TM predicts that tetragonal MgBi₂O₆ (P4₂/mnm) (+3% uniaxial strain parallel to [110]) has a calculated E_gap of 0.0 eV. As measured, MgBi2O6 (P42/mnm) has a band gap of 1.8 eV (approximate, n-type conducting).
r²SCAN+rVV10 predicts that monoclinic Fe₇Sn₇F₃₄ (C2/m) (remark: not the ground state) has a max. atomic spin moment ms of 4.096 μB.
HSE06 gives rhombohedral In₃GaAl₃Sb₇ (R3m) a calculated E_gap of 0.7 eV.
PET-OMat-S (machine-learned potential) gives orthorhombic Cu₂ZnGeS₃Te (Aem2) a volume of 21 Å³/atom.
PBEsol predicts that orthorhombic Fe₅Pt₄Co (Pmmm) has a density of states within about 0.2 eV of the Fermi energy of 0.783 states/eV per atom, a spin polarization near the Fermi level of -47.31 % and a max. atomic spin moment ms of 2.852 μB.
HSE06 predicts that CrB-type YSi has a shear sound speed (polycrystalline) of 4.006 km/s and a Debye temperature ΘD from the average sound velocity of 472.9 K.
v2-sregTM gives monoclinic VSeS (Pm) (ferromagnetic (001) sheets with alternating magnetization) a magnetic moment of 0.0 μB per atom.
r2SCAN gives tetragonal LaBaO₂Br (I4mm) a volume of 24 Å³/atom.
HSE12s predicts that cubic LiTaPtZn (F-43m) has a calculated direct band gap of 1.756 eV and a directionally averaged hole effective mass (harmonic mean) of 0.368 m_0.
PBEsol gives Hf3TaSiGe (C2) a calculated E_gap of 0.0 eV.
vdW-DF2 predicts that ZnPb2S2Se (C2) has a bulk modulus K of 31 GPa.
MVS gives TaNbN2 (Pmm2) (Pmm2 order with 33% unlike pairs) a calculated E_gap of 0.0 eV.
vdW-DF gives HfGeSi2O8 (P3) (-1.6% biaxial strain in the (0001) plane) a calculated direct band gap of 4.797 eV.
PBEsol predicts that tetragonal In₂GaPBi₂ (I-4m2) has a density of states within about 0.2 eV of the Fermi energy of 0.089 states/eV per atom, a modulus of rigidity (Hill average) of 19.29 GPa, a VRH Young's modulus of 50.71 GPa, a C11 of 73.24 GPa, a C12 of 27.81 GPa and a C13 of 35.83 GPa.
r2SCAN predicts that orthorhombic ordered In₀.₈₇₅Ga₀.₁₂₅P₀.₂₅As₀.₇₅ (Pmm2) (+2% (001) biaxial strain) has a lattice constant a of 4.329 Å, a unit-cell parameter b of 8.661 Å, a lattice parameter c of 11.74 Å, a density of 5.222 g/cm³, a mean NN distance of 2.575 Å and a min. As–1NN distance of 2.494 Å.
PET-OMAD-S (machine-learned potential) gives monoclinic Cu₂InGa₄ (C2/m) (-3% (100) biaxial strain) an energy difference ΔE with respect to the unstrained lattice of 7.602 meV atom⁻¹ and a mean in-plane stress σ∥ (positive = tensile) of -2.356 GPa.
HSE06 gives tetragonal CoRuNi₄Zn₂C₂ (I4/mmm) a C33 of 523.0 GPa, a C44 of 97.36 GPa, a Voigt-Reuss-Hill Poisson ratio ν_VRH of 0.300, a longitudinal acoustic velocity (polycrystalline average) of 6.540 km/s, a shear sound speed (polycrystalline) of 3.493 km/s and a Debye temperature ΘD from the average sound velocity of 527.1 K.
r²SCAN+rVV10 gives HgBi2O4 (C2/m) (remark: doubtful: it relaxed to a cell whose proportions differ from the given one's by over 8%) a conduction-band effective mass of 0.83 m_0.
GFN1-xTB (tight binding) predicts that monoclinic Nb₆Cr (C2/m) (+1% (010) biaxial strain) has an energy difference ΔE with respect to the unstrained lattice of 1.738 meV atom⁻¹ and a mean in-plane stress σ∥ (positive = tensile) of 1.298 GPa.
PET-OMat-S (machine-learned potential) gives tetragonal BaNiIrSi₂ (I-4m2) a lowest zone-center optical phonon frequency (negative if imaginary) of 93.17 1/cm.
HSE06 gives orthorhombic PbGe₂SSe₂ (Imm2) a calculated direct band gap of 0.728 eV.
r2SCAN predicts that KCaClBr2 (Cmcm) (remark: without LO-TO splitting) has an ω_max(Γ) of 243 1/cm.
PBEsol predicts that trigonal CoNi₄Al₅ (P3m1) (-1.2% (0001) biaxial strain) has a density of states within about 0.2 eV of the Fermi energy of 0.702 states/eV per atom, a spin polarization near the Fermi level of -21.45 %, a max. atomic spin moment ms of 1.066 μB, an energy difference ΔE with respect to the unstrained lattice of 3.299 meV atom⁻¹ and a mean in-plane stress σ∥ (positive = tensile) of -3.354 GPa.
HSE06+D3(BJ) gives Zr3Se2 (I4/mmm) a volume of 20 Å³/atom.